{"formula": "ordered Rb₀.₅K₁.₅SnI₆", "sg": "P1, #1", "xc": "PBEsol+D3(BJ)", "K₂SnI₆–Rb₂SnI₆ mixing energy (P21/c endmembers as reference) [meV per atom]": 2.267}